Simulation summary

NiW3B4 (Cm), sheared by +3.6% between the [100] and [010] axes | DFT-r2SCAN (remark: without LO-TO splitting) | highest zone-center phonon frequency: 775 cm-1
Ga2Al3P3As2 (Imm2) | DD-RSH-CAM | calculated smallest direct gap: 2.413 eV
NaGaO2 (I-42d) | DD-r²SCANH | calculated smallest direct gap: 6.183 eV
Sr2AsCl (R-3m) | r²SCAN+SOC | volume: 31.3 Å³/atom